Simulation summary

formula, system, method, remark, activation barrier from the adsorbed reactant [eV]
reaction Ir(cod)(Cp)* → Ir(Cp)* + cod* on Ir(111) precovered with 5.6 CO per nm², "1.61 nm² cell, cod: 1,5-cyclooctadiene", RPBE//rev-vdW-DF2, "the barrier may be too high, as the path starts above the reactants' lowest state; DFT didn't follow the whole path; the reactant is unbound in this method, so this means little", 3.02